DFT results

Within r2SCAN with HSE06's shift, amorphous Ge₆Si₁₁Sb₆Te₇₇ (at.%) (remark: a learned potential made the glass) is found to have a real part of the refractive index at 1550 nm of 4.287.